AgInSiSe4 in I-4, tetragonal, B substituting for Si by r2SCAN, against HSE06's band edges → defect's acceptor level, above the valence-band top 0.66 eV, defect's deepest level, from the nearer band edge 0.66 eV, peak energy of the acceptor's emission 0.98 eV, defect's classical barrier to capture 0.38 eV
Ni2GaGe3 in P-4m2, tetragonal by r²SCAN → density 7.46 g/cm³, energy above competing phases 33 meV/atom, cohesive energy 4.15 eV/atom, states at Fermi level 0.31 per eV per atom
Zn(N3)2 in P2_1/c, monoclinic by r2SCAN+rVV10 → shear modulus 12 GPa, Young's modulus 33 GPa
Pb2CdZnBr8 in I-4 by HSE06 → calculated band gap 4.21 eV
ilmenite-type ZnGeO3 by r2SCAN+rVV10 → shear modulus 67 GPa, Young's modulus 180 GPa